Simulation summary

| Compound | Symmetry | Case | Theory | Remark | Result |
|---|---|---|---|---|---|
| fluorite calcium fluoride | - | Ba substituting for Ca | r2SCAN with HSE06 band edges | the host's gap may be too narrow | trap level E$_t$ − E$_v$ (0/−) 9.31 eV; trap depth E$_c$ − E$_t$ (0/−) 0.14 eV |
| AlCl3 adsorbed on Al-terminated D023-ZrAl3(110) | - | - | detailed balance with unit sticking on r2SCAN+rVV10//rev-vdW-DF2 | the same calculation in rev-vdW-DF2 missed its lab check on binding energies | base-10 logarithm of the desorption rate constant in s⁻¹ at 200 °C -7.4; base-10 logarithm of the desorption rate constant in s⁻¹ at 300 °C -3.3; base-10 logarithm of the desorption rate constant in s⁻¹ at 400 °C -0.4 |
| clean Y$_2$O$_3$(111), bixbyite (D5_3) structure | - | reaction Y* + 3 Htfac(g) → Y vacancy holding 3 H + Y(tfac)3(g) (tfac = trifluoroacetylacetonate) at a top Y atom (originally bonded to 5 O), 1.94 nm² surface cell | ωB97M-V//r2SCAN+rVV10 | r2SCAN+rVV10 missed its lab check on which materials etch | overall energy of reaction per atom etched -1.97 eV |
| otherwise clean InAs(110) | - | reaction SiH3* → SiH2* + H* (decomposition of an adsorbed fragment; the group's H moves to a surface In atom that is two bonds from its site, and its Si atom bonds to a surface As atom that is bonded to its site) at two bonded surface atoms (In-SiH3 and As-H), 1.57 nm² cell | r2SCAN+rVV10 | - | new H-In bond length in the product 1.73 Å; new Si-As bond length in the product 2.37 Å |
| net deposition reaction Mo(PF$_3$)$_6$ (g) + 4 SiH$_2$I$_2$ (g) -> MoSi$_2$ (s) + 2 SiI$_4$ (g) + 6 PF$_3$ (g) + 4 H$_2$ (g) | - | - | r2SCAN+rVV10//rev-vdW-DF2 | this method missed its lab check, putting depositions too far uphill | ΔE$_{elec}$ of reaction 2.63 eV; ΔG at 200 °C with each gas at 1 bar -2.48 eV; ΔG at 300 °C with each gas at 1 bar -3.43 eV; ΔG at 400 °C with each gas at 1 bar -4.38 eV |
| reaction AlCpI2* → AlI2* + (Cp)* on Al/Rh-terminated RhAl(110) | - | - | harmonic transition-state theory on optB88-vdW//rev-vdW-DF2 | the same calculation in rev-vdW-DF2 missed its lab check on barriers; an adsorbate's ring lies on the surface, and has nearly left its metal; the barrier may be far too high, as the path may not begin at the reactant's lowest pose; only an estimate, as no saddle converged | log10 of the forward rate constant in s⁻¹ at 200 °C 9.1; log10 of the forward rate constant in s⁻¹ at 300 °C 9.7; log10 of the forward rate constant in s⁻¹ at 400 °C 10.1 |
| the gas-phase dissociative electron attachment e⁻ + TeMe(NEt2) → Te(NEt2)⁻ + CH3 | - | - | ωB97M-V//ωB97X-D3(BJ) | not checked against measurements | thermochemical reaction threshold ΔE(0 K) 0.41 eV |
| reaction Ir(C2H4)2(acac)* → Ir(C2H4)2* + acac* on Ir(211) precovered with 7.7 NH per nm² | - | 1.82 nm² cell, acac: acetylacetonate | optB88-vdW//rev-vdW-DF2 | the same calculation in rev-vdW-DF2 missed its lab check on clean surfaces' barriers; the barrier may be far too high, as the path may not begin at the reactant's lowest pose; DFT didn't follow the whole path; it binds differently on the clean surface | transition-state energy relative to that on the clean surface, both referenced to the gas phase 2.70 eV |
| bixbyite In$_2$O$_3$ exposing an adsorbate-free (111) plane | - | N atom (bonded to 2 C and Si, and to In of the surface; one of 2 alike) of intact adsorbed SiMe2(NMe2)2, θ = 0.56 nm⁻² | PBEsol ΔSCF on r2SCAN+rVV10 geometries | its lab check passed, but had no case like this | N 1s binding energy (referenced to the vacuum level of the adsorbate-free surface, calibrated to one measured line) 404.95 eV |
| second transition state in the aqueous cleavage of the Sn-N bond of Sn(OH)3-NHSn(OH)3 (a cluster model of the oxidised surface of a nitride of Sn) by H2O2 (keeping its O-O bond) | - | 3 further explicit waters, etchant at 1 mol/L, a path on which the metal first binds the new group; at this point: Sn-N breaks and H transfer | ωB97M-V/SMD//B3LYP-D4 | - | Wiberg bond order (WBO) of the tin–nitrogen bond to the leaving group 0.08; IAO partial charge of the central Sn 1.93 e; IAO partial charge of the leaving nitrogen atom -0.98 e |
| an adatom of H on free-standing monolayer TiS3 | - | - | r2SCAN+rVV10 | depends on the cell's size; a carrier spreads over the cell; the same atoms are lower as another defect; such values missed their lab check | trap level E$_t$ − E$_v$ (+/0) 0.23 eV; trap depth E$_c$ − E$_t$ (+/0) 0.29 eV; CTL (+1/0) w.r.t. vacuum -5.36 eV |
| a-InGaO (In:Ga = 1:2) | - | O atom (bonded to 2 In and 1 Ga; to 3 In and 1 Ga without the defect; 1.56 Å from the defect) at interstitial H (charge -1; as a hydroxyl; nearest metals In at 2.5 Å, In at 2.5 Å, In at 2.5 Å, Ga at 2.9 Å and Ga at 3.1 Å) | DFT (r2SCAN) | not checked against measurements; a learned potential made the glass; metals trap two of the electrons, and in HSE06 such forms are almost never as stable as charge +1; includes a lasting rearrangement of the glass; without the cell's charged background, about 0.2 eV higher per unit of positive charge; with the core hole its sign may differ | initial-state ΔBE(O 1s) vs. the O mean in the defect-free film 0.47 eV; initial-state chemical shift of the O 1s XPS binding energy from the same atom's defect-free value 0.42 eV |
| GaAs | F-43m | interstitial O at the As core of the perfect 60° dislocation, Burgers vector 1/2⟨110⟩, line along ⟨110⟩, glide plane (111), core structure: glide set, with a 5/7 ring and a single period, one defect per 16.0 Å of line | DFT (r2SCAN) | this method missed its lab check in Si | segregation energy to the dislocation for charge state 0, sign chosen so that positive means attraction 1.06 eV |
| an O vacancy with 2 N in place of 2 O beside it near the interface of orthorhombic Hf0.5Zr0.5O2(100) on amorphous Al2O3 | - | 0.0 Å into the amorphous Al2O3 from interface 1 | hybrid DFT (HSE06) | one site in one model; a lower structure may be missing; involves a charge at which two N have bonded as N2 or its anion; includes a wider rearrangement of the stack; not checked against measurements | passivation reaction energy (negative if exothermic) exchanging atoms with N2 molecules and O2 molecules (Fermi level at mid-gap of orthorhombic Hf0.5Zr0.5O2) 7.92 eV |
| a-InGaO (In:Ga = 1:1) | - | Ga atom (neighbours O at 1.83, 1.86, 1.87 and 1.90 Å; nearest metal In at 3.12 Å; 5.82 Å from the defect) at an O vacancy holding one H (charge 0; as H on metal; the missing O was bonded to 1 In and 2 Ga; nearest metals Ga at 1.8 Å, In at 2.1 Å, Ga at 2.8 Å, In at 3.5 Å and Ga at 3.7 Å) | DFT (r2SCAN) | not checked against measurements; a learned potential made the glass; it may ionize in a larger cell; this method's Ga and In couplings were 30 to 70% too small in two measured radicals; the isotropic part lacks core polarization; this form is never the stable one in HSE06 | ⁶⁹Ga isotropic hyperfine coupling constant 115 MHz; principal hyperfine parameter A$_{ii}$(⁶⁹Ga), smallest by absolute value 113 MHz; intermediate-magnitude principal value of the ⁶⁹Ga hyperfine tensor 113 MHz; ⁶⁹Ga HFC tensor principal value of greatest magnitude 120 MHz |
| bare TiN(100) | - | reaction InMe3 → InMe2* + Me* (dissociative adsorption), 1.16 nm² cell | r2SCAN+rVV10 | this method missed its lab check on barriers; a structure isn't fully relaxed | energy barrier measured from the adsorbed state 0.63 eV; transition-state energy relative to the separated reactants -0.85 eV; E$_a$,rev 0.10 eV; energetic span δE, max(E$_j$ − E$_i$) with state j after state i 0.63 eV |